[PBE0-D3(BJ)/SMD//B3LYP-D4] Si–O bond cleavage in Si(OH)2F-OSi(OH)3 (a cluster model of SiO2) by H3PO4 in aqueous solution, explicit solvation +1 H₂O, etchant 1 mol·L⁻¹, associative alternative to the lowest path located (remark: this method missed its lab check): Gibbs free energy barrier at 25 °C (largest rise from the reactants or any preceding minimum) = 55.0 kJ/mol